First-principles data

bilayer-stepped 4H-SiC(0001), otherwise H-saturated, reaction C3H8(g) → CH(CH3)2* + H* (dissociative adsorption; CH(CH3)2 goes to the Si atom and H to the C atom) at an atom of a step's edge and a top atom bonded to it (bare C and bare Si), 2.62 nm² cell
functional: r2SCAN+rVV10
length of the newly formed C-Si bond in the product: 1.91 angstrom
length of the newly formed H-C bond in the product: 1.10 angstrom